DFT results

We ran GFN1-xTB (tight binding) on tetragonal B₂PAs in I4̄2d, no. 122 ([001] axis strained uniaxially by +0.8%) and found that its volume is 12.6 Å³/atom.
When orthorhombic Li₂CdGeSe₂Te₂ in Fmm2, no. 42 is calculated with PET-OMAD-S (machine-learned potential), the energy of formation is -0.58 eV/atom.
When FePd2Au in P4/mmm (spins up-up-down) is calculated with DFT-PBEsol, the mean distance to the nearest neighbour is 2.642 Å.
We ran DFT-r2SCAN on Be2HgZnTeSe3 in Cm (-1.6% biaxial strain in the (001) plane) and found that its lattice constant a is 27.19 Å, its lattice constant b is 3.914 Å, its lattice constant c is 6.951 Å, its density is 5.989 g/cm³, its mean distance to the nearest neighbour is 2.367 Å and its shortest distance from Be to its first shell of neighbours is 2.224 Å.
We ran DFT-HSE06 on triclinic ordered Ge₂ZnO₂Br₁.₅Cl₀.₅ in P1, no. 1 (under 2 GPa) and found that its theoretical smallest direct gap is 3.227 eV.
We ran DFT-r2SCAN on pyrochlore Lu₂V₂O₇ in Fd3̄m, no. 227 (under 2 GPa) (remark: doubtful: the average over energy may be far from the value at the Fermi level itself, and can even change the other way) and found that its density of states within about 0.4 eV of the Fermi level is 0.226 states/eV per atom.
We ran DFT (LDA) on tetragonal HgF (mercury fluoride) in I4/mmm, no. 139 (under 1 GPa) and found that its theoretical band gap is 1.55 eV.
We ran AM05 on tetragonal intermetallic ScPtAg₂ in P4/mmm, no. 123 (remark: doubtful: it includes the strain energy of another functional's geometry) and found that its energy of formation is -0.44 eV/atom.
When Hf4NbC4 in I4/m (-3% biaxial strain in the (001) plane) is calculated with DFT-r2SCAN, the volume is 13.0 Å³/atom.
When rhombohedral intermetallic ScRh₂Ga₄ in R3̄m, no. 166 is calculated with PBEsol+DMFT, the theoretical band gap is 0.00 eV.
When monoclinic CaNb₂Se₆ (calcium niobium selenide) in C2/m, no. 12 is calculated with DFT-r2SCAN, the mean distance from the Se site to its first shell of neighbours is 2.540 Å.
We ran DFT (LDA) on InScZnO4 in R3m and found that its energy of formation is -2.45 eV/atom.